[HSE06] GeAsS3 (space group C2/m): onset energy of strong light absorption (abs. coeff. 10/μm) = 2.754 eV, optical reflectivity at a wavelength of 589 nm = 29.31 %, real part of the complex refractive index at 589 nm = 3.361, real part of the complex refractive index at 193 nm = 1.842, k (193 nm) = 2.053 [experiment: GeAsS3 (amorphous): refractive index = 2.3 (at 632.8 nm, after light exposure, film under 100 nm thick, spectrophotometry)]
[Hartree-Fock] PbHg2Zn3Se6 (space group Pmm2), fixed CdHg2Zn3Se6 cell: onset energy of strong light absorption (abs. coeff. 10/μm) = 7.115 eV, optical reflectivity at a wavelength of 589 nm = 12.52 %, real part of the complex refractive index at 589 nm = 2.095, k (589 nm) = 0.000, real part of the complex refractive index at 193 nm = 2.557, k (193 nm) = 0.000
[PBEsol] Ca6W2N6O (space group R-3): onset energy of strong light absorption (abs. coeff. 10/μm) = 1.663 eV, optical reflectivity at a wavelength of 589 nm = 26.59 %, real part of the complex refractive index at 589 nm = 2.818, k (589 nm) = 0.882, real part of the complex refractive index at 193 nm = 1.790, k (193 nm) = 1.360
[HSE06+D3(BJ)] P4Se2S3 (space group C2/c), fixed As4Se2S3 cell: onset energy of strong light absorption (abs. coeff. 10/μm) = 2.141 eV, optical reflectivity at a wavelength of 589 nm = 30.71 %, real part of the complex refractive index at 589 nm = 3.450, real part of the complex refractive index at 193 nm = 2.295, k (193 nm) = 1.476
[HSE06] CdHgGe2P3As (space group P1): onset energy of strong light absorption (abs. coeff. 10/μm) = 2.088 eV, optical reflectivity at a wavelength of 589 nm = 40.05 %, real part of the complex refractive index at 589 nm = 4.389, k (589 nm) = 0.495, real part of the complex refractive index at 193 nm = 1.746, k (193 nm) = 2.541
[HSE06] YLuC3N6 (space group R3), on the lattice of LuScC3N6: onset energy of strong light absorption (abs. coeff. 10/μm) = 5.146 eV, optical reflectivity at a wavelength of 589 nm = 10.30 %, real part of the complex refractive index at 589 nm = 1.945, k (589 nm) = 0.000, real part of the complex refractive index at 193 nm = 2.127, k (193 nm) = 0.860
[HSE12s] CuGa2PSe2 (space group I-4m2): onset energy of strong light absorption (abs. coeff. 10/μm) = 2.609 eV, optical reflectivity at a wavelength of 589 nm = 26.54 %, real part of the complex refractive index at 589 nm = 3.109, k (589 nm) = 0.209, real part of the complex refractive index at 193 nm = 2.898, k (193 nm) = 2.024
[r²SCAN] K3Ag3SbAs (space group R3m), pressurized to 1.5 GPa: onset energy of strong light absorption (abs. coeff. 10/μm) = 1.894 eV, optical reflectivity at a wavelength of 589 nm = 36.94 %, real part of the complex refractive index at 589 nm = 3.953, k (589 nm) = 0.735, real part of the complex refractive index at 193 nm = 1.053, k (193 nm) = 1.174
[PBEsol] K2CaPbBr6 (space group Fm-3m): onset energy of strong light absorption (abs. coeff. 10/μm) = 3.887 eV, optical reflectivity at a wavelength of 589 nm = 11.58 %, real part of the complex refractive index at 589 nm = 2.032, k (589 nm) = 0.000, real part of the complex refractive index at 193 nm = 1.410, k (193 nm) = 1.052
[HSEsol] Ca3CdZn2N2As2 (space group Pm): onset energy of strong light absorption (abs. coeff. 10/μm) = 2.135 eV, optical reflectivity at a wavelength of 589 nm = 32.23 %, real part of the complex refractive index at 589 nm = 3.565, k (589 nm) = 0.447, real part of the complex refractive index at 193 nm = 1.572, k (193 nm) = 1.863
[LAK] GeTiO3 (space group P4mm): onset energy of strong light absorption (abs. coeff. 10/μm) = 3.290 eV, optical reflectivity at a wavelength of 589 nm = 18.01 %, real part of the complex refractive index at 589 nm = 2.474, k (589 nm) = 0.000, real part of the complex refractive index at 193 nm = 2.678, k (193 nm) = 1.402
[PBEsol] hexagonal barium fluoride, pressurized to 4 GPa: onset energy of strong light absorption (abs. coeff. 10/μm) = 7.090 eV, optical reflectivity at a wavelength of 589 nm = 7.325 %, real part of the complex refractive index at 589 nm = 1.742, k (589 nm) = 0.000, real part of the complex refractive index at 193 nm = 2.030, k (193 nm) = 0.000 [experiment: BaF2 (Fm-3m) at ambient pressure: refractive index = 1.45 (infrared window)]
[MS2] Pb2AlTaO6 (space group P4/mmm): onset energy of strong light absorption (abs. coeff. 10/μm) = 3.471 eV, optical reflectivity at a wavelength of 589 nm = 21.98 %, real part of the complex refractive index at 589 nm = 2.765, k (589 nm) = 0.010, real part of the complex refractive index at 193 nm = 2.144, k (193 nm) = 2.123
[PBEsol] BeMnTe2 (space group I-42d): onset energy of strong light absorption (abs. coeff. 10/μm) = 1.743 eV, optical reflectivity at a wavelength of 589 nm = 39.61 %, real part of the complex refractive index at 589 nm = 3.938, k (589 nm) = 1.304, real part of the complex refractive index at 193 nm = 1.833, k (193 nm) = 2.457
[r2SCAN+D3(BJ)] hafnium triselenide (HfSe3) (space group P21/m): onset energy of strong light absorption (abs. coeff. 10/μm) = 1.805 eV, optical reflectivity at a wavelength of 589 nm = 33.71 %, real part of the complex refractive index at 589 nm = 3.555, k (589 nm) = 0.838, real part of the complex refractive index at 193 nm = 1.856, k (193 nm) = 2.066
[PBEsol] RbAgC2 (space group P42/mmc), on the lattice of CsAgC2: onset energy of strong light absorption (abs. coeff. 10/μm) = 2.973 eV, optical reflectivity at a wavelength of 589 nm = 11.94 %, real part of the complex refractive index at 589 nm = 2.056, k (589 nm) = 0.000, real part of the complex refractive index at 193 nm = 1.560, k (193 nm) = 0.688
[r2SCAN50] MoSbF6 (space group R-3): onset energy of strong light absorption (abs. coeff. 10/μm) = 7.957 eV, optical reflectivity at a wavelength of 589 nm = 4.305 %, real part of the complex refractive index at 589 nm = 1.524, k (589 nm) = 0.000, real part of the complex refractive index at 193 nm = 1.650, k (193 nm) = 0.000
[HSE06+D3] C5N4 (space group R3c), ε_biax = +3% in the (11-20) plane, all other strains zero: onset energy of strong light absorption (abs. coeff. 10/μm) = 7.989 eV, optical reflectivity at a wavelength of 589 nm = 5.070 %, real part of the complex refractive index at 589 nm = 1.581, k (589 nm) = 0.000, real part of the complex refractive index at 193 nm = 1.846, k (193 nm) = 0.000
[GW (G0W0 from r2SCAN)] cubic perovskite lead metastannate: onset energy of strong light absorption (abs. coeff. 10/μm) = 4.636 eV, optical reflectivity at a wavelength of 589 nm = 15.51 %, real part of the complex refractive index at 589 nm = 2.299, k (589 nm) = 0.000, real part of the complex refractive index at 193 nm = 2.073, k (193 nm) = 1.343
[PBEsol] Al2PbZrO6 (space group R3): onset energy of strong light absorption (abs. coeff. 10/μm) = 3.569 eV, optical reflectivity at a wavelength of 589 nm = 17.59 %, real part of the complex refractive index at 589 nm = 2.445, k (589 nm) = 0.000, real part of the complex refractive index at 193 nm = 2.635, k (193 nm) = 1.682
[PBEsol] LaMoN3 (space group Ama2), on the lattice of YMoN3: onset energy of strong light absorption (abs. coeff. 10/μm) = 2.037 eV, optical reflectivity at a wavelength of 589 nm = 33.90 %, real part of the complex refractive index at 589 nm = 3.701, k (589 nm) = 0.544, real part of the complex refractive index at 193 nm = 2.133, k (193 nm) = 1.687
[DD-RSH-CAM] BaTaSbO6 (space group P312): onset energy of strong light absorption (abs. coeff. 10/μm) = 7.085 eV, optical reflectivity at a wavelength of 589 nm = 7.914 %, real part of the complex refractive index at 589 nm = 1.783, k (589 nm) = 0.000, real part of the complex refractive index at 193 nm = 2.122, k (193 nm) = 0.012
[r2SCAN+rVV10] BaZrPbO5 (space group C2/c): onset energy of strong light absorption (abs. coeff. 10/μm) = 2.554 eV, optical reflectivity at a wavelength of 589 nm = 18.21 %, real part of the complex refractive index at 589 nm = 2.479, k (589 nm) = 0.139, real part of the complex refractive index at 193 nm = 2.134, k (193 nm) = 1.127
[rev-vdW-DF2] POCl3 (space group Pmn21), at 4.5 GPa: onset energy of strong light absorption (abs. coeff. 10/μm) = 4.685 eV, optical reflectivity at a wavelength of 589 nm = 10.49 %, real part of the complex refractive index at 589 nm = 1.958, k (589 nm) = 0.000, real part of the complex refractive index at 193 nm = 2.413, k (193 nm) = 0.593
[PBEsol] Mg4ZnHgAs4 (space group P3m1), uniaxial strain ∥ [0001]: -4.5%, transverse dimensions constant: onset energy of strong light absorption (abs. coeff. 10/μm) = 1.385 eV, optical reflectivity at a wavelength of 589 nm = 44.26 %, real part of the complex refractive index at 589 nm = 4.587, k (589 nm) = 1.305, real part of the complex refractive index at 193 nm = 0.915, k (193 nm) = 2.490
[TASK] AgAlTiSe4 (space group I-4): onset energy of strong light absorption (abs. coeff. 10/μm) = 2.276 eV, optical reflectivity at a wavelength of 589 nm = 27.43 %, real part of the complex refractive index at 589 nm = 3.191, k (589 nm) = 0.161, real part of the complex refractive index at 193 nm = 1.925, k (193 nm) = 0.923
[HSE06] Ba4O2TeSe (space group Amm2), fixed Sr4O2TeSe cell: onset energy of strong light absorption (abs. coeff. 10/μm) = 3.915 eV, optical reflectivity at a wavelength of 589 nm = 16.24 %, real part of the complex refractive index at 589 nm = 2.350, k (589 nm) = 0.000, real part of the complex refractive index at 193 nm = 2.202, k (193 nm) = 1.312
[r²SCAN] LaLuTa2N4O2 (space group Fmm2): onset energy of strong light absorption (abs. coeff. 10/μm) = 2.055 eV, optical reflectivity at a wavelength of 589 nm = 32.58 %, real part of the complex refractive index at 589 nm = 3.579, k (589 nm) = 0.517, real part of the complex refractive index at 193 nm = 2.202, k (193 nm) = 1.280
[PBEsol] Ca3WO6 (space group P21/c), -1.2% uniaxial strain along [100]: onset energy of strong light absorption (abs. coeff. 10/μm) = 3.633 eV, optical reflectivity at a wavelength of 589 nm = 16.45 %, real part of the complex refractive index at 589 nm = 2.364, k (589 nm) = 0.000, real part of the complex refractive index at 193 nm = 1.933, k (193 nm) = 0.343
[GAM] Zn2Cd2S2SeTe (space group C2): onset energy of strong light absorption (abs. coeff. 10/μm) = 2.490 eV, optical reflectivity at a wavelength of 589 nm = 23.84 %, real part of the complex refractive index at 589 nm = 2.886, k (589 nm) = 0.239, real part of the complex refractive index at 193 nm = 1.888, k (193 nm) = 1.637
[PBEsol] Ba2CuInO3S (space group P4/nmm), +3% shear strain between [110] and [001]: onset energy of strong light absorption (abs. coeff. 10/μm) = 2.542 eV, optical reflectivity at a wavelength of 589 nm = 21.35 %, real part of the complex refractive index at 589 nm = 2.698, k (589 nm) = 0.216, real part of the complex refractive index at 193 nm = 2.585, k (193 nm) = 1.686
[evGW@r2SCAN] 4H-zinc sulfide, (11-20) in-plane biaxial strain of -0.5%: onset energy of strong light absorption (abs. coeff. 10/μm) = 5.213 eV, optical reflectivity at a wavelength of 589 nm = 15.13 %, real part of the complex refractive index at 589 nm = 2.273, k (589 nm) = 0.000, real part of the complex refractive index at 193 nm = 3.154, k (193 nm) = 0.871 [experiment: unstrained ZnS (cubic, F-43m): refractive index = 2.4 (at 632 nm, 298 K)]